First-principles data

r²SCAN+rVV10 gives the reaction Hf(NMe2)4 → C8H23HfN4* + H* (by C-H scission; Hf(NMe2)4 = tetrakis(dimethylamido)hafnium) at a full inhibitor layer of butylamine (bound by BuNH2 → C4H10N* + ½ H2; 2.5 per nm²) on bare Ru(0001) surface (cell footprint 1.57 nm²) an interatomic distance between the reacting carbon and hydrogen atoms at the transition state of 1.62 Å, an interatomic distance between the reacting hydrogen and ruthenium atoms at the transition state of 1.64 Å and an interatomic distance between the reacting carbon and ruthenium atoms at the transition state of 2.33 Å.

r²SCAN+rVV10 predicts that the reaction Hf(NMe2)4 → C8H23HfN4* + H* (by C-H scission; Hf(NMe2)4 = tetrakis(dimethylamido)hafnium) at a full inhibitor layer of 3-hexyne (bound by hexyne → C6H9* + ½ H2; 3.3 per nm²), less one molecule per cell, on bare Mo(110) surface (cell footprint 1.54 nm²) has an interatomic distance between the reacting carbon and hydrogen atoms at the transition state of 1.58 Å, an interatomic distance between the reacting hydrogen and molybdenum atoms at the transition state of 1.82 Å and an interatomic distance between the reacting carbon and molybdenum atoms at the transition state of 2.29 Å.